Relaxed structures from a DFT study of vanadium (V, which isn't a vacancy) on Zn's site in ZnO (P63mc)

They can include metastable forms and reference structures, such as a clean host or a free molecule. Learned potentials proposed many of the starting structures, and made any amorphous part.

A periodic cell (O70VZn69, charge +1, net moment 2 μB), relaxed in HSE06:
140
Lattice="0 11.2078 -5.2115 8.0885 -8.4059 -5.2115 -8.0885 -8.4059 -5.2115" pbc="T T T"
O 0.003 -9.332 -13.667
O 0.005 -3.744 -13.666
Zn -0.016 -7.481 -13.022
Zn -1.619 -4.669 -13.026
Zn 1.618 -4.651 -13.019
Zn -3.224 -1.875 -13.039
Zn 0.004 -1.868 -13.028
Zn 3.232 -1.868 -13.028
O 0.009 -13.079 -11.061
O -1.611 -10.271 -11.053
O 1.618 -10.27 -11.058
O 0.01 -7.466 -11.064
O 3.226 -7.466 -11.064
O -1.612 -4.668 -11.053
O 1.618 -4.679 -11.061
O -3.232 -1.86 -11.057
O 0.004 -1.874 -11.052
O 3.231 -1.874 -11.052
O -1.622 0.927 -11.054
O 1.618 0.927 -11.051
O 4.857 0.927 -11.054
O -3.229 -7.47 -11.047
O -4.899 0.962 -11.034
V -6.47 1.869 -10.464
Zn -0.026 -14.919 -10.422
Zn -1.614 -12.139 -10.431
Zn 1.618 -12.132 -10.424
Zn 0.004 -9.336 -10.424
Zn -1.612 -6.534 -10.423
Zn 1.618 -6.537 -10.405
Zn -3.229 -3.736 -10.429
Zn 0.003 -3.737 -10.416
Zn 3.232 -3.737 -10.416
Zn -4.843 -0.968 -10.424
Zn -1.606 -0.941 -10.418
Zn 1.618 -0.938 -10.414
Zn 4.842 -0.941 -10.418
Zn -3.199 1.877 -10.421
Zn 0.005 1.861 -10.421
Zn 3.231 1.862 -10.421
Zn 6.435 1.877 -10.421
O -1.611 -12.146 -8.452
O -6.471 -3.73 -8.456
O -3.234 -3.73 -8.45
O 6.469 -3.73 -8.45
O -4.857 -0.926 -8.455
O -6.471 1.868 -8.543
O -3.243 1.868 -8.453
O 6.478 1.867 -8.452
O -4.858 4.662 -8.454
O 1.618 -12.145 -8.449
O -3.229 -9.341 -8.438
O 0.004 -9.338 -8.448
O 3.232 -9.338 -8.448
O -4.85 -6.535 -8.441
O -1.613 -6.536 -8.447
O 1.618 -6.536 -8.437
O 4.848 -6.536 -8.446
O 0.003 -3.733 -8.44
O 3.233 -3.733 -8.44
O -1.617 -0.933 -8.441
O 1.618 -0.934 -8.435
O 4.852 -0.933 -8.441
O -0.001 1.864 -8.442
O 3.237 1.864 -8.442
O -1.622 4.666 -8.45
O 1.618 4.666 -8.445
O 4.858 4.665 -8.45
Zn -4.834 -10.284 -7.86
Zn -1.604 -10.28 -7.825
Zn 1.618 -10.276 -7.818
Zn 4.84 -10.28 -7.825
Zn -3.226 -7.467 -7.827
Zn 0.001 -7.473 -7.813
Zn 3.234 -7.473 -7.813
Zn -4.851 -4.658 -7.831
Zn -1.616 -4.667 -7.821
Zn 1.618 -4.668 -7.808
Zn 4.852 -4.667 -7.821
Zn -6.471 -1.87 -7.819
Zn -3.233 -1.867 -7.819
Zn 0.001 -1.867 -7.807
Zn 3.234 -1.867 -7.807
Zn 6.469 -1.867 -7.819
Zn -4.837 0.925 -7.81
Zn -1.616 0.933 -7.815
Zn 1.618 0.933 -7.809
Zn 4.851 0.933 -7.815
Zn -3.234 3.737 -7.815
Zn -0.002 3.734 -7.823
Zn 3.237 3.734 -7.823
Zn -1.629 6.531 -7.827
Zn 1.618 6.529 -7.83
O -6.471 -7.526 -5.824
O -3.244 -7.478 -5.844
O -0.003 -7.479 -5.836
O 3.239 -7.479 -5.836
O 6.479 -7.478 -5.844
O -4.862 -4.673 -5.849
O -1.624 -4.672 -5.84
O 1.618 -4.674 -5.829
O 4.859 -4.672 -5.84
O -3.242 -1.865 -5.841
O 0 -1.867 -5.821
O 3.236 -1.867 -5.821
O -1.625 0.936 -5.836
O 1.618 0.934 -5.823
O -3.241 3.738 -5.841
O -0.004 3.741 -5.842
O 3.239 3.741 -5.842
O -1.621 6.546 -5.845
O 1.618 6.549 -5.845
O 0.047 9.368 -5.822
Zn -4.828 -6.513 -5.211
Zn -1.615 -6.538 -5.217
Zn 1.618 -6.546 -5.214
Zn 4.85 -6.538 -5.217
Zn -3.239 -3.733 -5.219
Zn -0.004 -3.743 -5.216
Zn 3.239 -3.743 -5.216
Zn -4.857 -0.93 -5.212
Zn -1.626 -0.932 -5.216
Zn 1.618 -0.934 -5.205
Zn 4.861 -0.932 -5.215
Zn -3.241 1.872 -5.212
Zn -0.006 1.873 -5.219
Zn 3.242 1.874 -5.219
Zn -1.624 4.67 -5.217
Zn 1.618 4.667 -5.224
Zn -0.009 7.437 -5.212
O -3.242 -3.74 -3.24
O -0.004 -3.74 -3.226
O 3.24 -3.74 -3.227
O -1.624 -0.935 -3.227
O 1.618 -0.934 -3.195
O -0.003 1.871 -3.23
Zn 1.618 0.956 -2.65
Zn -0.02 -1.879 -2.648
Zn -1.627 0.938 -2.616
Zn -0.002 3.748 -2.62

A periodic cell (O70VZn69, charge +3), relaxed in HSE06:
140
Lattice="0 11.2078 -5.2115 8.0885 -8.4059 -5.2115 -8.0885 -8.4059 -5.2115" pbc="T T T"
O -0.004 -9.341 -13.675
O 0.008 -3.754 -13.67
Zn -0.117 -7.54 -13
Zn -1.624 -4.666 -13.025
Zn 1.62 -4.539 -13.002
Zn -3.22 -1.878 -13.044
Zn 0.004 -1.862 -13.043
Zn 3.235 -1.835 -13.036
O -0.001 -13.067 -11.064
O -1.611 -10.269 -11.054
O 1.619 -10.256 -11.073
O -3.229 -7.477 -11.053
O 0.016 -7.477 -11.066
O -1.601 -4.676 -11.05
O 1.634 -4.678 -11.068
O 0.017 -1.874 -11.066
O 3.235 -1.879 -11.067
O 1.624 0.932 -11.051
O 4.847 0.932 -11.051
O -3.227 -1.869 -11.032
O -4.853 0.937 -11.042
O -1.611 0.934 -11.033
Zn -4.853 -0.951 -10.605
Zn -6.487 1.879 -10.602
Zn -3.219 1.879 -10.6
Zn -1.589 -0.946 -10.451
Zn -0.021 -14.929 -10.443
Zn 1.608 -12.155 -10.429
Zn -1.622 -12.14 -10.426
Zn -0.015 -9.349 -10.399
Zn -1.636 -6.537 -10.421
Zn 1.506 -6.47 -10.375
Zn -3.232 -3.759 -10.446
Zn -0.005 -3.722 -10.418
Zn 3.235 -3.712 -10.388
Zn 1.63 -0.933 -10.422
Zn 4.841 -0.933 -10.422
Zn 0.024 1.878 -10.434
Zn 3.235 1.87 -10.415
Zn 6.447 1.878 -10.434
O 1.619 -12.134 -8.461
O 3.236 -9.323 -8.466
O 1.635 -6.541 -8.462
O 4.836 -6.54 -8.462
O -6.463 -3.724 -8.46
O -3.244 -3.724 -8.459
O 6.462 -3.742 -8.45
O -1.614 -0.935 -8.463
O -0.017 1.873 -8.451
O 6.488 1.873 -8.451
O -4.853 4.669 -8.47
O -1.625 4.652 -8.459
O -1.611 -12.143 -8.443
O -3.222 -9.335 -8.42
O 0.012 -9.335 -8.44
O -4.853 -6.536 -8.446
O -1.605 -6.537 -8.449
O 0.008 -3.742 -8.45
O 3.235 -3.732 -8.433
O 1.621 -0.929 -8.446
O 4.849 -0.929 -8.446
O -4.853 -0.694 -8.37
O -6.262 1.748 -8.369
O -3.443 1.748 -8.371
O 3.235 1.872 -8.442
O 1.613 4.666 -8.434
O 4.857 4.666 -8.434
Zn -4.853 -10.27 -7.879
Zn -1.598 -10.281 -7.829
Zn 1.619 -10.275 -7.804
Zn 4.852 -10.275 -7.804
Zn -3.229 -7.454 -7.837
Zn 0.005 -7.472 -7.806
Zn 3.236 -7.471 -7.787
Zn -4.853 -4.676 -7.83
Zn -1.608 -4.676 -7.828
Zn 1.625 -4.664 -7.793
Zn 4.845 -4.664 -7.793
Zn -6.586 -1.933 -7.796
Zn -3.121 -1.933 -7.796
Zn 0.037 -1.885 -7.816
Zn 3.235 -1.86 -7.794
Zn 6.434 -1.885 -7.816
V -4.853 0.934 -7.825
Zn -1.502 0.867 -7.789
Zn 1.631 0.935 -7.82
Zn 4.839 0.935 -7.82
Zn 0.006 3.74 -7.814
Zn 3.236 3.736 -7.818
Zn -3.237 3.867 -7.791
Zn -1.622 6.544 -7.832
Zn 1.602 6.528 -7.832
O -4.853 0.934 -6.11
O -1.617 -4.661 -5.852
O -4.853 -4.649 -5.854
O -3.237 -1.851 -5.861
O -1.634 0.928 -5.855
O -3.252 3.728 -5.857
O -1.635 6.531 -5.855
O -6.473 -7.463 -5.828
O -3.234 -7.463 -5.828
O 0.008 -7.468 -5.84
O 3.236 -7.472 -5.833
O 6.463 -7.468 -5.839
O 1.62 -4.672 -5.827
O 4.852 -4.671 -5.827
O -0.006 -1.864 -5.842
O 3.236 -1.869 -5.813
O 1.611 0.928 -5.841
O -0.017 3.73 -5.839
O 3.235 3.73 -5.838
O 1.61 6.536 -5.821
O -0.007 9.339 -5.822
Zn -4.853 -6.51 -5.245
Zn -1.597 -6.524 -5.232
Zn 1.624 -6.537 -5.2
Zn 4.847 -6.536 -5.2
Zn -3.226 -3.749 -5.217
Zn 0.005 -3.735 -5.215
Zn 3.235 -3.741 -5.197
Zn -4.853 -1.063 -5.168
Zn -1.602 -0.943 -5.187
Zn 1.615 -0.935 -5.205
Zn 4.856 -0.935 -5.205
Zn -3.123 1.936 -5.163
Zn 0.018 1.869 -5.21
Zn 3.235 1.858 -5.222
Zn 1.614 4.647 -5.235
Zn -1.613 4.684 -5.207
Zn -0.028 7.46 -5.24
O -3.237 -3.728 -3.249
O -0.007 -3.737 -3.231
O 3.235 -3.744 -3.2
O -1.63 -0.929 -3.228
O 1.605 -0.929 -3.208
O -0.013 1.869 -3.238
Zn -0.02 -1.875 -2.618
Zn -1.623 0.934 -2.594
Zn 1.612 0.952 -2.626
Zn -0.01 3.73 -2.617

A periodic cell (O70VZn69, charge +2, net moment 1 μB), relaxed in HSE06:
140
Lattice="0 11.2078 -5.2115 8.0885 -8.4059 -5.2115 -8.0885 -8.4059 -5.2115" pbc="T T T"
O 0.004 -9.333 -13.669
O 0.01 -3.752 -13.668
Zn -0.057 -7.503 -13.023
Zn -1.62 -4.665 -13.028
Zn 1.622 -4.596 -13.016
Zn -3.227 -1.872 -13.035
Zn 0.005 -1.868 -13.041
Zn 3.236 -1.848 -13.035
O -0.001 -13.069 -11.06
O -1.614 -10.271 -11.054
O 1.619 -10.263 -11.065
O -3.228 -7.475 -11.053
O 0.018 -7.475 -11.072
O -1.604 -4.675 -11.052
O 1.633 -4.683 -11.064
O 0.012 -1.876 -11.062
O 3.236 -1.874 -11.062
O 1.623 0.933 -11.055
O 4.849 0.934 -11.055
O -3.233 -1.87 -11.031
O -4.853 0.928 -11.027
O -1.614 0.934 -11.038
Zn -4.853 -0.954 -10.525
Zn -6.485 1.877 -10.52
Zn -3.221 1.877 -10.521
Zn -0.014 -14.933 -10.44
Zn -1.622 -12.14 -10.426
Zn 1.612 -12.149 -10.428
Zn -0.011 -9.345 -10.412
Zn -1.622 -6.54 -10.426
Zn 1.573 -6.514 -10.408
Zn -3.231 -3.757 -10.439
Zn 0.004 -3.734 -10.422
Zn 3.236 -3.721 -10.404
Zn -1.595 -0.944 -10.444
Zn 1.625 -0.933 -10.426
Zn 4.846 -0.933 -10.426
Zn 0.017 1.877 -10.437
Zn 3.236 1.868 -10.418
Zn 6.454 1.877 -10.437
O 1.619 -12.136 -8.456
O 3.236 -9.323 -8.466
O -1.609 -6.536 -8.45
O 1.634 -6.541 -8.469
O 4.837 -6.541 -8.469
O -6.463 -3.725 -8.454
O -3.243 -3.725 -8.454
O -1.621 -0.927 -8.457
O -0.021 1.873 -8.453
O 6.492 1.873 -8.453
O -4.853 4.672 -8.462
O -1.627 4.654 -8.456
O -1.613 -12.144 -8.442
O -3.229 -9.34 -8.428
O 0.007 -9.335 -8.445
O -4.853 -6.539 -8.446
O 0.005 -3.737 -8.449
O 3.236 -3.732 -8.44
O 6.466 -3.737 -8.45
O 1.618 -0.928 -8.448
O 4.853 -0.928 -8.448
O -4.853 -0.79 -8.363
O -6.313 1.814 -8.414
O -3.393 1.814 -8.416
O 3.236 1.869 -8.442
O 1.615 4.669 -8.436
O 4.856 4.669 -8.436
V -4.853 0.924 -7.85
Zn -4.853 -10.272 -7.844
Zn -1.605 -10.278 -7.825
Zn 1.619 -10.273 -7.815
Zn 4.852 -10.273 -7.815
Zn -3.23 -7.463 -7.831
Zn 0.007 -7.468 -7.817
Zn 3.236 -7.47 -7.792
Zn -4.853 -4.677 -7.827
Zn -1.611 -4.672 -7.826
Zn 1.623 -4.667 -7.808
Zn 4.848 -4.667 -7.808
Zn -6.54 -1.909 -7.805
Zn -3.166 -1.909 -7.805
Zn 0.02 -1.874 -7.819
Zn 3.236 -1.86 -7.806
Zn 6.451 -1.874 -7.819
Zn -1.56 0.903 -7.811
Zn 1.621 0.937 -7.821
Zn 4.85 0.937 -7.821
Zn 0.003 3.741 -7.817
Zn 3.236 3.735 -7.818
Zn -3.239 3.81 -7.805
Zn -1.623 6.538 -7.829
Zn 1.609 6.533 -7.823
O -4.853 0.916 -6.04
O -3.236 -1.857 -5.853
O -1.635 0.931 -5.86
O -3.25 3.723 -5.852
O -1.629 6.53 -5.85
O -6.472 -7.469 -5.832
O -3.234 -7.469 -5.832
O 0.007 -7.467 -5.845
O 3.236 -7.472 -5.832
O 6.464 -7.467 -5.844
O -4.853 -4.657 -5.85
O -1.617 -4.663 -5.849
O 1.62 -4.671 -5.836
O 4.852 -4.671 -5.836
O -0.003 -1.865 -5.842
O 3.236 -1.868 -5.825
O 1.61 0.931 -5.842
O -0.013 3.731 -5.841
O 3.236 3.73 -5.838
O 1.615 6.536 -5.82
O -0.003 9.34 -5.826
Zn -4.853 -6.52 -5.235
Zn -1.604 -6.528 -5.229
Zn 1.622 -6.534 -5.203
Zn 4.85 -6.534 -5.203
Zn -3.23 -3.743 -5.216
Zn 0.005 -3.735 -5.215
Zn 3.236 -3.737 -5.203
Zn -4.853 -1.007 -5.19
Zn -1.606 -0.939 -5.2
Zn 1.617 -0.935 -5.207
Zn 4.854 -0.935 -5.207
Zn -3.191 1.892 -5.196
Zn 0.004 1.866 -5.214
Zn 3.235 1.858 -5.221
Zn 1.613 4.649 -5.227
Zn -1.621 4.672 -5.211
Zn -0.022 7.462 -5.233
O -3.236 -3.73 -3.244
O -0.004 -3.738 -3.23
O 3.236 -3.74 -3.211
O -1.624 -0.929 -3.233
O 1.612 -0.934 -3.216
O -0.009 1.869 -3.239
Zn -0.012 -1.872 -2.613
Zn -1.624 0.938 -2.606
Zn 1.613 0.943 -2.619
Zn -0.006 3.734 -2.615

A periodic cell (O70VZn69, charge +1, net moment 2 μB), relaxed in HSE06:
140
Lattice="0 11.2078 -5.2115 8.0885 -8.4059 -5.2115 -8.0885 -8.4059 -5.2115" pbc="T T T"
O -0.004 -9.338 -13.662
O -0.002 -3.737 -13.657
Zn 0.004 -7.47 -13.031
Zn -1.62 -4.669 -13.037
Zn 1.614 -4.671 -13.034
Zn -3.238 -1.869 -13.033
Zn -0.007 -1.87 -13.034
Zn 3.236 -1.867 -13.024
O 0 -13.073 -11.052
O -1.628 -10.276 -11.06
O 1.614 -10.277 -11.05
O -3.242 -7.479 -11.061
O -0.008 -7.476 -11.054
O 3.236 -7.477 -11.052
O -1.624 -4.675 -11.058
O -3.239 -1.87 -11.057
O -1.622 0.936 -11.056
O 1.614 -4.674 -11.044
O -0.005 -1.869 -11.046
O 3.236 -1.868 -11.014
O -4.853 0.933 -11.046
O 1.615 0.938 -11.048
O 4.856 0.938 -11.048
Zn 3.236 -3.758 -10.467
Zn 1.598 -0.924 -10.468
Zn 4.873 -0.923 -10.468
Zn 0.003 -14.942 -10.427
Zn -1.613 -12.145 -10.422
Zn 1.619 -12.144 -10.417
Zn 0 -9.343 -10.426
Zn 1.615 -6.551 -10.435
Zn -1.62 -6.538 -10.425
Zn -3.24 -3.737 -10.427
Zn -0.012 -3.742 -10.434
Zn -4.853 -0.936 -10.421
Zn -1.631 -0.93 -10.433
Zn -6.468 1.871 -10.421
Zn -3.237 1.871 -10.421
Zn -0.01 1.877 -10.436
Zn 3.236 1.877 -10.436
Zn 6.481 1.877 -10.436
O -3.245 -9.341 -8.458
O 1.622 -6.535 -8.453
O 4.849 -6.535 -8.453
O 0.004 -3.734 -8.45
O 6.467 -3.734 -8.45
O -1.613 -0.932 -8.451
O 0.001 1.861 -8.454
O 3.236 1.86 -8.454
O 6.47 1.861 -8.454
O 1.62 4.671 -8.453
O 4.851 4.671 -8.453
O -1.622 -12.14 -8.447
O 1.617 -12.144 -8.431
O -0.005 -9.34 -8.448
O 3.235 -9.343 -8.446
O -4.853 -6.536 -8.446
O -1.62 -6.539 -8.449
O -6.471 -3.735 -8.448
O -3.235 -3.735 -8.448
O 3.235 -3.682 -8.43
O 1.665 -0.962 -8.43
O 4.807 -0.962 -8.431
O -4.853 -0.935 -8.444
O -6.471 1.868 -8.442
O -3.235 1.868 -8.442
O -4.853 4.673 -8.43
O -1.615 4.669 -8.445
V 3.236 -1.868 -7.859
Zn -4.853 -10.273 -7.802
Zn -1.622 -10.273 -7.821
Zn 1.614 -10.27 -7.825
Zn 4.857 -10.27 -7.825
Zn -3.238 -7.47 -7.814
Zn -0.004 -7.472 -7.825
Zn 3.235 -7.478 -7.824
Zn -4.853 -4.668 -7.813
Zn -1.626 -4.673 -7.82
Zn 1.59 -4.694 -7.819
Zn 4.881 -4.694 -7.818
Zn -6.468 -1.869 -7.818
Zn -3.238 -1.869 -7.818
Zn -0.035 -1.88 -7.817
Zn 6.506 -1.88 -7.817
Zn -4.853 0.932 -7.82
Zn -1.622 0.936 -7.819
Zn 1.611 0.968 -7.817
Zn 4.86 0.968 -7.818
Zn -3.231 3.735 -7.822
Zn 0.003 3.737 -7.825
Zn 3.236 3.74 -7.824
Zn -1.61 6.535 -7.823
Zn 1.621 6.537 -7.821
O 1.621 -4.661 -5.85
O 4.85 -4.661 -5.85
O 3.236 -1.868 -5.939
O -6.468 -7.471 -5.838
O -3.237 -7.471 -5.838
O 0 -7.465 -5.846
O 3.236 -7.466 -5.846
O 6.471 -7.465 -5.846
O -4.853 -4.67 -5.833
O -1.617 -4.668 -5.841
O -3.231 -1.871 -5.839
O 0.01 -1.869 -5.848
O -1.61 0.929 -5.842
O 1.625 0.927 -5.85
O -3.232 3.732 -5.833
O 0.006 3.731 -5.846
O 3.236 3.732 -5.848
O -1.612 6.537 -5.834
O 1.622 6.536 -5.845
O 0.005 9.342 -5.844
Zn -4.853 -6.536 -5.205
Zn -1.62 -6.536 -5.215
Zn 1.616 -6.537 -5.218
Zn 4.855 -6.538 -5.218
Zn 3.236 -3.755 -5.207
Zn -3.236 -3.738 -5.206
Zn -0.005 -3.739 -5.21
Zn -4.853 -0.94 -5.217
Zn -1.618 -0.937 -5.214
Zn 1.602 -0.924 -5.205
Zn 4.869 -0.924 -5.204
Zn -3.232 1.855 -5.224
Zn 0.003 1.868 -5.213
Zn 3.236 1.874 -5.207
Zn -1.606 4.664 -5.222
Zn 1.622 4.669 -5.215
Zn 0.013 7.476 -5.222
O -3.235 -3.738 -3.22
O 0.005 -3.735 -3.236
O 3.236 -3.726 -3.249
O -1.613 -0.934 -3.236
O 1.628 -0.936 -3.246
O 0.003 1.867 -3.237
Zn 0.005 -1.867 -2.609
Zn -1.614 0.933 -2.613
Zn 1.621 0.936 -2.603
Zn 0.009 3.733 -2.608
